First-principles data

| compound | symmetry | case | theory | result |
|---|---|---|---|---|
| LaYCu$_{2}$Si$_{2}$ | P$\bar{3}$m1, trigonal | - | PBEsol | C33 111.9 GPa; C44 64.48 GPa; isotropic Poisson ratio (VRH) 0.249; v$_{L}$ (polycrystal) 5.439 km s⁻¹; transverse sound velocity v$_{t}$ of the polycrystalline aggregate 3.144 km s⁻¹; Θ$_{D}$ (elastic) 387.6 K |
| Cs$_{2}$AlF$_{6}$ | P$\bar{3}$m1, trigonal | external pressure of 15 GPa | PBEsol | C33 123.9 GPa; C44 37.43 GPa; isotropic Poisson ratio (VRH) 0.386; v$_{L}$ (polycrystal) 4.870 km s⁻¹; transverse sound velocity v$_{t}$ of the polycrystalline aggregate 2.100 km s⁻¹; Θ$_{D}$ (elastic) 300.2 K |
| MgAl$_{2}$S$_{4}$ | R$\bar{3}$m, rhombohedral | - | HSE06+D3 | C33 36.44 GPa; C44 8.33 GPa; isotropic Poisson ratio (VRH) 0.271 |
| Sr$_{2}$Ti$_{2}$P$_{2}$OF$_{2}$ | I4/mmm, tetragonal | - | PBEsol | C33 103.5 GPa; C44 44.98 GPa; isotropic Poisson ratio (VRH) 0.267; v$_{L}$ (polycrystal) 5.954 km s⁻¹; transverse sound velocity v$_{t}$ of the polycrystalline aggregate 3.356 km s⁻¹; Θ$_{D}$ (elastic) 435.6 K |
| V3Co2Pt | P4/mmm | on the lattice of V3Rh2Pt | HSE06 | C33 293.0 GPa; C44 31.65 GPa; isotropic Poisson ratio (VRH) 0.358; v$_{L}$ (polycrystal) 4.912 km s⁻¹; transverse sound velocity v$_{t}$ of the polycrystalline aggregate 2.311 km s⁻¹; Θ$_{D}$ (elastic) 326.0 K |
| Mn2Fe5In | I4/mmm | on the lattice of Mn2Fe5Al | PBEsol | C33 321.5 GPa; C44 187.4 GPa; largest local spin magnetic moment μ$_{spin}$ 2.489 μB; isotropic Poisson ratio (VRH) 0.378; v$_{L}$ (polycrystal) 6.317 km s⁻¹; transverse sound velocity v$_{t}$ of the polycrystalline aggregate 2.801 km s⁻¹ |
| Sc$_{4}$Pt$_{3}$In | R$\bar{3}$m, rhombohedral | - | PBEsol | C33 195.8 GPa; C44 23.03 GPa; isotropic Poisson ratio (VRH) 0.377; v$_{L}$ (polycrystal) 4.161 km s⁻¹; transverse sound velocity v$_{t}$ of the polycrystalline aggregate 1.847 km s⁻¹; Θ$_{D}$ (elastic) 235.4 K |
| Fr$_{2}$TiH$_{6}$ | P$\bar{3}$m1, trigonal | at the lattice parameters of Fr$_{2}$HfH$_{6}$ | PBEsol | C33 12.18 GPa; C44 8.10 GPa; isotropic Poisson ratio (VRH) 0.217; v$_{L}$ (polycrystal) 2.090 km s⁻¹; transverse sound velocity v$_{t}$ of the polycrystalline aggregate 1.257 km s⁻¹; Θ$_{D}$ (elastic) 154.5 K |
| Sc$_{4}$AlC$_{2}$Pb | P$\bar{6}$m2, hexagonal | - | HSE06 | C33 211.6 GPa; C44 57.50 GPa; isotropic Poisson ratio (VRH) 0.216; v$_{L}$ (polycrystal) 6.087 km s⁻¹; transverse sound velocity v$_{t}$ of the polycrystalline aggregate 3.663 km s⁻¹; Θ$_{D}$ (elastic) 458.7 K |
| NaMgScI$_{6}$ | P312, trigonal | - | PBEsol | C33 19.88 GPa; C44 6.16 GPa; isotropic Poisson ratio (VRH) 0.297; v$_{L}$ (polycrystal) 2.447 km s⁻¹; transverse sound velocity v$_{t}$ of the polycrystalline aggregate 1.315 km s⁻¹; Θ$_{D}$ (elastic) 132.3 K |
| Ta3Ni4 | I4/mmm | - | PBEsol | C33 373.8 GPa; C44 102.3 GPa; isotropic Poisson ratio (VRH) 0.335; v$_{L}$ (polycrystal) 5.053 km s⁻¹; transverse sound velocity v$_{t}$ of the polycrystalline aggregate 2.519 km s⁻¹; Θ$_{D}$ (elastic) 353.2 K |
| Ru$_{2}$CuAl | P4/mmm, tetragonal | - | PBEsol | C33 306.9 GPa; C44 173.4 GPa; isotropic Poisson ratio (VRH) 0.295; v$_{L}$ (polycrystal) 6.322 km s⁻¹; transverse sound velocity v$_{t}$ of the polycrystalline aggregate 3.406 km s⁻¹; Θ$_{D}$ (elastic) 484.4 K |
| Sc4AuNi2Zn | R-3m | - | PBEsol | C33 156.1 GPa; C44 34.43 GPa; isotropic Poisson ratio (VRH) 0.347; v$_{L}$ (polycrystal) 4.782 km s⁻¹; transverse sound velocity v$_{t}$ of the polycrystalline aggregate 2.317 km s⁻¹; Θ$_{D}$ (elastic) 302.0 K |
| Cs$_{3}$TeO$_{3}$F$_{3}$ | R3, rhombohedral | - | r²SCAN | C33 40.28 GPa; C44 18.83 GPa; isotropic Poisson ratio (VRH) 0.333; v$_{L}$ (polycrystal) 3.210 km s⁻¹; transverse sound velocity v$_{t}$ of the polycrystalline aggregate 1.606 km s⁻¹; Θ$_{D}$ (elastic) 192.6 K |
| HfTiPd2Ge4 | P4mm | - | PBEsol | C33 203.8 GPa; C44 77.64 GPa; isotropic Poisson ratio (VRH) 0.281; v$_{L}$ (polycrystal) 4.908 km s⁻¹; transverse sound velocity v$_{t}$ of the polycrystalline aggregate 2.710 km s⁻¹; Θ$_{D}$ (elastic) 356.6 K |
| AgCu$_{2}$AsSe$_{4}$ | I$\bar{4}$2m, tetragonal | - | PBEsol | C33 77.85 GPa; C44 26.81 GPa; isotropic Poisson ratio (VRH) 0.365; v$_{L}$ (polycrystal) 4.007 km s⁻¹; transverse sound velocity v$_{t}$ of the polycrystalline aggregate 1.847 km s⁻¹; Θ$_{D}$ (elastic) 220.4 K |
| C$_{4}$Cl$_{3}$CoO$_{4}$Ge | R3, rhombohedral | at the lattice parameters of C$_{4}$Cl$_{3}$CoO$_{4}$Si | r2SCAN+D3(BJ) | C33 28.75 GPa; C44 5.33 GPa; isotropic Poisson ratio (VRH) 0.314 |
| CoRhNi$_{4}$Zn$_{2}$C$_{2}$ | I4/mmm, tetragonal | - | r²SCAN | C33 450.1 GPa; C44 68.47 GPa; isotropic Poisson ratio (VRH) 0.332; v$_{L}$ (polycrystal) 6.275 km s⁻¹; transverse sound velocity v$_{t}$ of the polycrystalline aggregate 3.146 km s⁻¹; Θ$_{D}$ (elastic) 475.9 K |
| NbIrCo | P6$_{3}$/mmc, hexagonal | - | r²SCAN | C33 518.8 GPa; C44 108.6 GPa; isotropic Poisson ratio (VRH) 0.306; v$_{L}$ (polycrystal) 5.735 km s⁻¹; transverse sound velocity v$_{t}$ of the polycrystalline aggregate 3.035 km s⁻¹; Θ$_{D}$ (elastic) 420.9 K |
| Sr$_{4}$ZnCdPb$_{4}$O$_{2}$S$_{12}$ | P$\bar{4}$, tetragonal | - | HSE06 | C33 74.04 GPa; C44 15.13 GPa; isotropic Poisson ratio (VRH) 0.299; v$_{L}$ (polycrystal) 3.673 km s⁻¹; transverse sound velocity v$_{t}$ of the polycrystalline aggregate 1.968 km s⁻¹; Θ$_{D}$ (elastic) 219.6 K |
| Cr4AuGeC2 | P-6m2 | - | r²SCAN | C33 344.6 GPa; C44 70.01 GPa; isotropic Poisson ratio (VRH) 0.324; v$_{L}$ (polycrystal) 6.006 km s⁻¹; transverse sound velocity v$_{t}$ of the polycrystalline aggregate 3.062 km s⁻¹; Θ$_{D}$ (elastic) 454.9 K |
| CoPtSi | P4/nmm | - | PBEsol | C33 377.4 GPa; C44 52.04 GPa; isotropic Poisson ratio (VRH) 0.375; v$_{L}$ (polycrystal) 5.149 km s⁻¹; transverse sound velocity v$_{t}$ of the polycrystalline aggregate 2.305 km s⁻¹; Θ$_{D}$ (elastic) 334.0 K |
| WC-type ZrSe | - | - | PBEsol | C33 253.4 GPa; C44 132.3 GPa; isotropic Poisson ratio (VRH) 0.247; v$_{L}$ (polycrystal) 5.724 km s⁻¹; transverse sound velocity v$_{t}$ of the polycrystalline aggregate 3.317 km s⁻¹; Θ$_{D}$ (elastic) 407.5 K |
| RbCuC$_{2}$ | P4/mmm, tetragonal | - | HSE06 | C33 272.1 GPa; C44 1.68 GPa; isotropic Poisson ratio (VRH) 0.299 |